monoclinic ordered Ba0.5Sr0.5At2 (Pm, no. 6) by r²SCAN → net magnetic moment 0.00 μB/atom